Calculated properties

Calculations on hafnium-site antimony in HfMg2O6Si (space group R3, no. 146) (site fraction 1/4) with GGA-PBE yield a net spin moment of the cell of 1 μB and a largest spin moment on one atom of 0.144 μB.

Calculations on C substituting for N (site 4 of 4) in MgZnSi2N4 (space group Pc) (1 in 16) with revPBE+D3(BJ) yield a net spin moment of the cell of 1 μB and a largest spin moment on one atom of 0.319 μB.

With mBJ, we obtain for oxygen-site nitrogen (site 3 of 5) in NbO5Ta (space group Pm, no. 6) (20% N-doped) a net spin moment of the cell of 1 μB and a largest spin moment on one atom of 0.586 μB.

Calculations on a neutral N vacancy (next to 3 Al and 3 Sc) in ScInAlN3 (space group P3m1) (24-atom cell) with HSE03 (remark: doubtful) yield a net spin moment of the cell of 0.498 μB and a largest spin moment on one atom of 0.069 μB.

Calculations on a neutral oxygen vacancy defect (next to 3 Fe and 1 Mg) in Fe4GeMgO8 (space group F-43m, no. 216) (28 atoms per supercell) with HSE yield a net spin moment of the cell of 34.01 μB and a largest spin moment on one atom of 3.897 μB.

With DFT-LDA, we obtain for oxygen-site nitrogen (6-fold site) in A-type scandium(III) oxide (5.56% N-doped) a net spin moment of the cell of 0.999 μB and a largest spin moment on one atom of 0.445 μB.

With GGA-PBE, we obtain for bismuth-site hafnium in Ba2BiO6Ta (space group R-3, no. 148) (site fraction 1/4) (remark: doubtful) a net spin moment of the cell of 1 μB and a largest spin moment on one atom of 0.168 μB.

With vdW-DF-C09, we obtain for magnesium-site copper (site 1 of 2) in GeMg2O6Ti (space group R3, no. 146) (site fraction 1/8) (remark: doubtful) a net spin moment of the cell of 1 μB and a largest spin moment on one atom of 0.575 μB.

Calculations on S substituting for Cl in orthorhombic CaCl2 (space group Pnnm) (25% S) with DFT-LDA yield a net spin moment of the cell of 1 μB and a largest spin moment on one atom of 0.629 μB.

Calculations on Sn substituting for Sb (site 1 of 2) in GaAl4As3Sb2 (space group Cm) (1 in 6) with PBEsol+D3(BJ) (remark: doubtful) yield a net spin moment of the cell of 0.156 μB and a largest spin moment on one atom of 0.016 μB.

Calculations on a neutral P-on-Al antisite (site 3 of 4) in In2Al4NP5 (space group P1) (24-atom cell) with DFT-LDA yield a net spin moment of the cell of 0.002 μB and a largest spin moment on one atom of 0.000 μB.

With BLYP, we obtain for magnesium-site gold (site 2 of 3) in GaLiMg6O8 (space group P4/mmm, no. 123) (site fraction 1/12) a net spin moment of the cell of 1 μB and a largest spin moment on one atom of 0.462 μB.

With GGA-PBEsol, we obtain for a neutral nitrogen vacancy defect (site 4 of 4) in alpha-silicon nitride (space group P31c, no. 159) (28 atoms per supercell) a net spin moment of the cell of 1 μB and a largest spin moment on one atom of 0.053 μB.

Calculations on silicon-site aluminum in orthorhombic tridymite (silicon dioxide) (space group C2221, no. 20) (site fraction 1/12) with GGA-PBEsol yield a net spin moment of the cell of 1 μB and a largest spin moment on one atom of 0.125 μB.

With r2SCAN0, we obtain for Bi substituting for Te (next to 1 Mo and 2 W) in W3MoSe4Te4 (space group Pmm2) (25% Bi) (remark: doubtful) a net spin moment of the cell of 0.165 μB and a largest spin moment on one atom of 0.061 μB.

Calculations on a neutral aluminum vacancy defect (next to 1 N and 3 O) in Al3NO3 (space group R-3m, no. 166) (28 atoms per supercell) with revPBE+D3 yield a net spin moment of the cell of 3 μB and a largest spin moment on one atom of 0.987 μB.

Calculations on sulfur-site iodine in antifluorite rubidium sulphide (25% I-doped) with GGA-PBE (remark: doubtful) yield a net spin moment of the cell of 0.481 μB and a largest spin moment on one atom of 0.013 μB.

With PW91, we obtain for indium-site lead (site 2 of 2) in Al2As5GaIn2 (space group Cm, no. 8) (site fraction 1/6) (remark: doubtful) a net spin moment of the cell of 0.035 μB and a largest spin moment on one atom of 0.004 μB.

Calculations on titanium-site vanadium (site 2 of 2) in NbO8Ti3 (space group Cmmm, no. 65) (site fraction 1/6) with HSE yield a net spin moment of the cell of 3 μB and a largest spin moment on one atom of 2.302 μB.

Calculations on a neutral bismuth-on-iron antisite defect in rhombohedral BFO (30 atoms per supercell) with optB88-vdW yield a net spin moment of the cell of 5 μB and a largest spin moment on one atom of 3.685 μB.

Calculations on tantalum-site tungsten (site 3 of 3) in O10SbTa3 (space group Pm, no. 6) (site fraction 1/6) with GGA-PBEsol (remark: doubtful) yield a net spin moment of the cell of 0.334 μB and a largest spin moment on one atom of 0.064 μB.

Calculations on gallium-site lead in a sheet of GaInSeTe (site fraction 1/9) with HSE (remark: doubtful) yield a net spin moment of the cell of 1 μB.

Calculations on a neutral copper interstitial defect in LaNb2O8Sc (space group I-4, no. 82) (24 atoms per supercell) with GGA-PBEsol yield a net spin moment of the cell of 0.951 μB and a largest spin moment on one atom of 0.193 μB.

With DFT-LDA, we obtain for a neutral fluorine interstitial defect in LiIO3 (lithium iodate) (space group P3, no. 143) (30 atoms per supercell) (remark: doubtful: the moment doesn't fit the electron count, so bands are partly filled on this k-mesh) a net spin moment of the cell of 0.643 μB and a largest spin moment on one atom of 0.066 μB.

Calculations on a neutral cadmium vacancy defect in zinc-blende cadmium(II) oxide (32 atoms per supercell) with GGA-PBEsol (remark: doubtful: the moment doesn't fit the electron count, so bands are partly filled on this k-mesh) yield a net spin moment of the cell of 1.768 μB and a largest spin moment on one atom of 0.212 μB.

With GGA-PBEsol, we obtain for a neutral Zn vacancy (site 1 of 2) in MgZnO2 (space group P3m1) (32-atom cell) (remark: doubtful: the moment doesn't fit the electron count, so bands are partly filled on this k-mesh) a net spin moment of the cell of 1.852 μB and a largest spin moment on one atom of 0.324 μB.

With DFT-LDA, we obtain for a neutral lithium interstitial defect in novgorodovaite (CaCH2O3Cl) (32 atoms per supercell) a net spin moment of the cell of 0.993 μB and a largest spin moment on one atom of 0.101 μB.

Calculations on a neutral oxygen vacancy defect (next to 1 Li and 3 Mn) in Li2MgMn3O8 (space group R-3m, no. 166) (28 atoms per supercell) with WC yield a net spin moment of the cell of 18 μB and a largest spin moment on one atom of 2.427 μB.

Calculations on a neutral titanium vacancy defect in TiSiO4 (titanium orthosilicate) (space group Cmmm, no. 65) (24 atoms per supercell) with GGA-PBE (remark: doubtful: the moment doesn't fit the electron count, so bands are partly filled on this k-mesh) yield a net spin moment of the cell of 3.09 μB and a largest spin moment on one atom of 0.420 μB.

Calculations on a neutral silicon vacancy defect (site 14 of 15) in GeSi15 (space group Cm, no. 8) (48 atoms per supercell) with LAK (remark: doubtful: the moment doesn't fit the electron count, so bands are partly filled on this k-mesh) yield a net spin moment of the cell of 1 μB and a largest spin moment on one atom of 0.240 μB.

With optB88-vdW, we obtain for selenium-site bismuth in SbSeI (antimony selenoiodide) (space group Pnma, no. 62) (site fraction 1/8) (remark: doubtful) a net spin moment of the cell of 0.203 μB and a largest spin moment on one atom of 0.046 μB.

With r²SCAN, we obtain for iridium-site iron in CsCl-type GaIr (space group Pm-3m, no. 221) (site fraction 1/16) (remark: doubtful: the moment doesn't fit the electron count, so bands are partly filled on this k-mesh) a net spin moment of the cell of 1.127 μB and a largest spin moment on one atom of 1.837 μB.